Computed values

crystal	system	functional	remark	result
4H-SiC	vacancy on the C sublattice (V_C), 4H polytype, charge -1, spin 1/2, on the quasi-cubic site of C, about Cs symmetry, nucleus: C with 4 Si at 1.86 to 1.89 Å, 3.73 Å from the atom with the most spin, mean of 2 alike	r²SCAN on HSE06 geometries	in a test radical the isotropic part was over 25% off the all-electron value	A_iso(¹³C) 3.46 MHz; ¹³C anisotropic hyperfine parameter b (A∥ = a + 2b) 1.10 MHz
cubic diamond (C)	substitutional O impurity (O_C), charge -1, spin 1/2, about Cs symmetry, nucleus: C with 4 C at 1.49 to 1.55 Å, 1.49 Å from the atom with the most spin	DD-PBE0 on HSE06 geometries	-	A_iso(¹³C) -16.9 MHz; ¹³C anisotropic hyperfine parameter b (A∥ = a + 2b) 1.03 MHz; local spin population from Voronoi analysis -0.004 electrons